Calculated properties

Q: What does DFT (PBE) give for titanium monosilicide in Cmmm, no. 65?
A: The enthalpy of formation is -0.53 eV per atom.
Experiment gives TiSi (Pnma) a formation enthalpy of -39.2 kcal/mol (298 K).

Task: estimate the PBE+D3(BJ) result for Ga₂Al₄As₂PSb₃ in Pm, no. 6.
Answer: enthalpy of formation -0.20 eV per atom

Task: estimate the DFT (r2SCAN) result for TaNbO₅ in P-1, no. 2 (remark: doubtful: it includes the strain energy of another functional's geometry).
Answer: enthalpy of formation -2.99 eV per atom

Task: estimate the DFT (PBE) result for YScAlInN₄ in Pmm2, no. 25 (remark: doubtful: it includes the strain energy of another functional's geometry).
Answer: enthalpy of formation -0.98 eV per atom

Q: What does PET-OMat-S (machine-learned potential) give for Fe2Co3Ag3 in P4mm?
A: The enthalpy of formation is 0.23 eV per atom.

Q: What does PET-OMat-S+D3(BJ) (machine-learned potential) give for wurtzite aluminum arsenide in P6₃mc, no. 186?
A: The enthalpy of formation is -0.41 eV per atom.
Experiment gives AlAs (F-43m) a formation enthalpy of -116.3 kJ/mol (298.15 K).

Task: estimate the DFT (PBEsol) result for Sn4Si4C5Ge3 in Pm.
Answer: enthalpy of formation 0.48 eV per atom

Q: What does DFT (PBEsol) give for TaNbN in P3m1, no. 156?
A: The enthalpy of formation is -0.97 eV per atom.

Task: estimate the DFT (PBE) result for BaAg₂S₂ in P-3m1, no. 164.
Answer: enthalpy of formation -0.87 eV per atom

Task: estimate the DFT (PBE) result for In8AlGaP6As4 in P1.
Answer: enthalpy of formation -0.27 eV per atom

Task: estimate the WC result for HfTi₂N₃ in I4/mmm, no. 139 (remark: doubtful: it includes the strain energy of another functional's geometry).
Answer: enthalpy of formation -2.14 eV per atom

Q: What does PET-MAD-S 1.6 (machine-learned potential) give for AlInGa₆Sb₆As₂ in Imm2, no. 44?
A: The enthalpy of formation is -0.24 eV per atom.